D019 WIr3 in P63/mmc, (0001) surface, 4.4 Å film | r2SCAN | surface energy: 2.67 J/m²
(100)-oriented indium bismuthide surface in P4/nmm, film thickness 9.8 Å | PET-OMAD-S (machine-learned potential) | surface energy: 0.44 J/m²